First-principles data

| Compound | System | Method | Remark | Mean bond angle at the anions that join octahedra [degrees] | Largest deviation of a cell angle from 90° [degrees] |
|---|---|---|---|---|---|
| perovskite CaTiO₃ with 2 substitutional Nb_Ti and 1 V_Ca in 8 formula units | lowest arrangement found, stress-free, space group P1, pseudocubic axes a ≤ b ≤ c | r2SCAN+rVV10 | not checked against measurements; the perovskite cell's tilts and polarity may come from its cation order | 154.1 | 1.1 |
| RP Sr₅Sn₄O₁₃ | stress-free, space group Cmc21, the ideal Ruddlesden-Popper cell's axes a ≤ b | GGA-PBEsol | not checked against measurements | 156.7 | 0.1 |